Within MACE-MPA-0 (machine-learned potential), Co$_{4}$PtAl$_{5}$ (P4/mmm) (shear strain of +1.12% between the [110] and [001] directions) is found to have an energy relative to the unstrained cell of 0.559 meV/atom and a shear stress of 1.314 GPa. Within PBEsol, Ga$_{7}$N$_{2}$P$_{2}$As$_{3}$ (R3m) ((0001)-plane biaxial strain: +1.5%) is found to have an energy relative to the unstrained cell of 4.398 meV/atom and a mean in-plane stress, positive in tension of 2.443 GPa. Within MACE-MPA-0+D3(BJ) (machine-learned potential), 2H-Ge (shear strain of +1.5% between the [0001] and [11$\bar{2}$0] directions) is found to have an energy relative to the unstrained cell of 0.679 meV/atom and a shear stress of 0.628 GPa. Within r²SCAN+D3(BJ), rhombohedral Sb$_{2}$Te$_{3}$ (shear strain of +3.6% between the [1$\bar{1}$00] and [11$\bar{2}$0] directions) is found to have an energy relative to the unstrained cell of 3.817 meV/atom and a shear stress of 1.037 GPa. RuGe2 (C2/m) (-1% uniaxial strain along [100]) was studied in HSE06, where its energy relative to the unstrained cell equals 1.653 meV/atom and its uniaxial stress, positive in tension equals -3.458 GPa. Within r2SCAN, InAl$_{3}$Ga$_{3}$P$_{4}$Sb$_{3}$ (Cm) ((001)-plane biaxial strain: -3%) is found to have an energy relative to the unstrained cell of 18.49 meV/atom and a mean in-plane stress, positive in tension of -4.159 GPa. ordered AgBr$_{0.2}$I$_{0.8}$ (I4/mmm) ((110)-plane biaxial strain: +2%) was studied in AM05, where its energy relative to the unstrained cell equals 4.612 meV/atom and its mean in-plane stress, positive in tension equals 1.278 GPa. Within LDA, chalcopyrite-type CuPN$_{2}$ (-3.6% axial strain along [001] at fixed cross-section) is found to have an energy relative to the unstrained cell of 14.57 meV/atom and a uniaxial stress, positive in tension of -14.20 GPa. ordered Ge$_{0.5}$Si$_{2.5}$C (Pmm2) (+2.4% [100] uniaxial strain) was studied in HSE06, where its energy relative to the unstrained cell equals 6.147 meV/atom and its uniaxial stress, positive in tension equals 5.499 GPa. Within PET-OMAD-S+D3(BJ) (machine-learned potential), BaCaZnBi2 (Cmc21) (+0.5% biaxial strain in the (001) plane) is found to have an energy relative to the unstrained cell of 0.581 meV/atom and a mean in-plane stress, positive in tension of 0.581 GPa. Within OFR2, AgAlSe$_{2}$ (P3m1) ((0001)-plane biaxial strain: -1.5%) is found to have an energy relative to the unstrained cell of 4.121 meV/atom and a mean in-plane stress, positive in tension of -2.046 GPa. tetragonal PtS (shear strain of +2.25% between the [001] and [100] directions) was studied in PET-OMat-S (machine-learned potential), where its energy relative to the unstrained cell equals 1.022 meV/atom and its shear stress equals 0.742 GPa. Within PET-MAD-S 1.6 (machine-learned potential), ZnSiAs$_{2}$ (R3m) ((11$\bar{2}$0)-plane biaxial strain: +2%) is found to have an energy relative to the unstrained cell of 6.955 meV/atom and a mean in-plane stress, positive in tension of 2.460 GPa. Within PET-OMat-S (machine-learned potential), MgCdSc$_{8}$Zr$_{2}$ (I4/mmm) ((110)-plane biaxial strain: -0.8%) is found to have an energy relative to the unstrained cell of 0.872 meV/atom and a mean in-plane stress, positive in tension of -0.754 GPa. rutile-type SiO$_{2}$ (-1% [100] uniaxial strain) was studied in PBEsol, where its energy relative to the unstrained cell equals 0.799 meV/atom and its uniaxial stress, positive in tension equals -3.168 GPa. Within PBEsol, Ca$_{3}$SnSe$_{4}$ (P4/mmm) ((001)-plane biaxial strain: -0.8%) is found to have an energy relative to the unstrained cell of 1.460 meV/atom and a mean in-plane stress, positive in tension of -1.162 GPa. layered hexagonal MgMoN$_{2}$ (+2% [0001] uniaxial strain) was studied in AM05, where its energy relative to the unstrained cell equals 5.736 meV/atom and its uniaxial stress, positive in tension equals 9.951 GPa. delafossite CuAlO2 (R-3m) (-3% biaxial strain in the (11-20) plane) was studied in PBEsol, where its energy relative to the unstrained cell equals 29.67 meV/atom and its mean in-plane stress, positive in tension equals -16.33 GPa. Ga$_{2}$SbS$_{4}$ (I4/m) ((001)-plane biaxial strain: +0.8%) was studied in r2SCAN, where its energy relative to the unstrained cell equals 0.496 meV/atom and its mean in-plane stress, positive in tension equals 0.325 GPa. MgCu2SiSeTe3 (Cm) (+2.25% biaxial strain in the (001) plane) was studied in r2SCAN, where its energy relative to the unstrained cell equals 5.316 meV/atom and its mean in-plane stress, positive in tension equals 1.415 GPa. BaAg$_{2}$SnS$_{2}$Se$_{2}$ (C2) ((001)-plane biaxial strain: -1%) was studied in PBEsol, where its energy relative to the unstrained cell equals 0.800 meV/atom and its mean in-plane stress, positive in tension equals -0.504 GPa. Ga$_{4}$AlN$_{2}$As$_{3}$ (R3m) ((0001)-plane biaxial strain: +0.5%) was studied in PET-OMat-S (machine-learned potential), where its energy relative to the unstrained cell equals 0.436 meV/atom and its mean in-plane stress, positive in tension equals 0.743 GPa. normal spinel MgAl$_{2}$O$_{4}$ (+2.4% axial strain along [111] at fixed cross-section) was studied in MACE-MPA-0 (machine-learned potential), where its energy relative to the unstrained cell equals 6.282 meV/atom and its uniaxial stress, positive in tension equals 8.501 GPa. Ba$_{3}$MoO$_{6}$ (C2/m) (under biaxial strain of +2% in the (010) plane, other dimensions fixed) was studied in r2SCAN, where its energy relative to the unstrained cell equals 9.087 meV/atom and its mean in-plane stress, positive in tension equals 4.067 GPa.